DFT results

P at the Ru(0001)/Ti(0001) coincidence interface (Γ = 1/1.01 atoms/nm², 16:13 interface supercell, twisted by 13.9°, Ti lattice strained 2.2% and 2.2%) was studied in r2SCAN meta-GGA (remark: not checked against measurements; an idealized interface, with no sites tried inside the Ti; a lower structure may exist; the conductor would break within itself first), where its free-surface segregation energy from a substitutional site in bulk Ru (negative if bound) (solute on the Ti fracture surface) equals -2.55 eV. Within r2SCAN meta-GGA, silver segregated at the Ru(0001)∥Si-terminated 3C-SiC(111) coincidence interface (solute coverage 1 atom per 0.76 nm², 4:3 coincidence cell, 30° rotation, SiC strained 1.4% and 1.4%) (remark: not checked against measurements; an idealized interface, with no sites tried inside the SiC; includes a transfer of charge that parted faces wouldn't have) is found to have a free-surface segregation energy from a substitutional site in bulk Ru (negative if bound) (solute on the SiC fracture surface) of -1.87 eV. Within r2SCAN meta-GGA, interfacial Pd in the Ru(0001)/bcc-Ta(110) coincidence-lattice supercell (Γ = 1/0.76 atoms/nm², 6:5 interface supercell, twisted by 19.5°, Ta lattice strained 0.2% and -1.8%) (remark: not checked against measurements; an idealized interface, with no sites tried inside the Ta; the conductor would break within itself first) is found to have a free-surface segregation energy from a substitutional site in bulk Ru (negative if bound) (solute on the Ta fracture surface) of -1.72 eV. Zr at the Σ13 (31-40)[0001] symmetric tilt grain boundary in hcp Ru (one solute atom per 0.83 nm²) was studied in r2SCAN meta-GGA (remark: not checked against measurements; the host has moments that may be an artifact), where its free-surface segregation energy from a substitutional site in bulk Ru (negative if bound) (solute left where the cleavage finds it) equals -1.68 eV.